{"compound": "RuF4* on Ru(0001)", "method": "optB88-vdW//rev-vdW-DF2", "remark": "the same calculation in rev-vdW-DF2 missed its lab check; some starts fell apart, so it may be short-lived", "E_ads (negative if bound) [eV]": -4.19, "formation energy referenced to solid Ru and gas-phase HF and H2 [eV]": -0.47}
{"compound": "atomic Br adsorbed on bare anatase TiO2(101)", "system": "surface coverage 0.86 /nm²", "method": "HSE06-D3//r2SCAN+rVV10", "remark": "not checked against measurements", "adsorption energy E_ads (negative = exothermic) [eV]": -0.53, "adsorption energy with respect to 1/2 Br2(g) [eV]": 0.62}
{"compound": "MeSH adsorbed on diamond(100)-(2×1), with one H on each dimer atom", "system": "molecular adsorbate, areal density 0.99 nm⁻²", "method": "RPBE-D3//r2SCAN+rVV10", "remark": "not checked against measurements", "adsorption energy E_ads (negative = exothermic) [eV]": -0.26}
{"compound": "Al(CH3)2Cl* on Mo(111)", "method": "RPBE//rev-vdW-DF2", "remark": "the same calculation in rev-vdW-DF2 missed its lab check", "E_ads (negative if bound) [eV]": -2.11, "ΔE_form (ref. Al(s), CH4(g), HCl(g), H2(g)) [eV]": -1.86}
{"compound": "Ni(iPr-amd)2 adsorbed on Ni/Si-terminated NiSi(111)", "system": "iPr-amd: N,N'-diisopropylacetamidinate", "method": "RPBE//rev-vdW-DF2", "remark": "the same calculation in rev-vdW-DF2 missed its lab check", "E_ads (negative if bound) [eV]": -0.10, "ΔE_form (ref. Ni(s), CH4(g), NH3(g), H2(g)) [eV]": 18.43}
{"compound": "surface-bound H2O on (10-11)-oriented hexagonal MoSi2 with silicon termination", "method": "r2SCAN+rVV10//rev-vdW-DF2", "remark": "the same calculation in rev-vdW-DF2 missed its lab check", "E_ads (negative if bound) [eV]": -0.52}
{"compound": "SiH4 on Si(111) whose top Si atoms each carry one OH", "system": "molecular adsorbate, areal density 0.87 nm⁻²", "method": "HSE06-D3//r2SCAN+rVV10", "remark": "not checked against measurements; an idealized termination", "adsorption energy E_ads (negative = exothermic) [eV]": -0.24}
{"compound": "Sn(NMe2)4 adsorbed on bare monoclinic HfO2(-111)", "system": "molecular adsorbate, areal density 0.76 nm⁻²", "method": "RPBE-D3//r2SCAN+rVV10", "remark": "not checked against measurements", "adsorption energy E_ads (negative = exothermic) [eV]": -2.68}
{"compound": "Ti(OEt)4 adsorbed on hydroxylated α-Al2O3(0001), with 15.3 bridging OH per nm²", "system": "molecular adsorbate, areal density 0.73 nm⁻²", "method": "RPBE-D3//r2SCAN+rVV10", "remark": "not checked against measurements; counts from the monomer, though the vapour can be largely dimers", "adsorption energy E_ads (negative = exothermic) [eV]": -1.53}
{"compound": "SiMe3(NMe2) adsorbed on bare GaN(10-10)", "system": "coverage 1.01 per nm², intact", "method": "ωB97M-V//r2SCAN+rVV10", "remark": "not checked against measurements; at best metastable, as a reacted form is lower in r2SCAN+rVV10", "adsorption energy E_ads (negative = exothermic) [eV]": -1.85}
{"compound": "TiN(111) with 1 ML NH on the next N sites and adsorbed C2H2", "system": "molecular adsorbate, areal density 1.08 nm⁻²", "method": "rev-vdW-DF2", "remark": "not checked against measurements; an idealized termination", "adsorption energy E_ads (negative = exothermic) [eV]": -0.76}
{"compound": "Si0.5Ge0.5(100) with OH on each dimer's Si and H on its Ge, on alternate sides of the row, with adsorbed TiCl4", "system": "molecular adsorbate, areal density 0.82 nm⁻²", "method": "RPA@PBEsol//r2SCAN+rVV10", "remark": "not checked against measurements; one random arrangement of the alloy", "adsorption energy E_ads (negative = exothermic) [eV]": -0.75}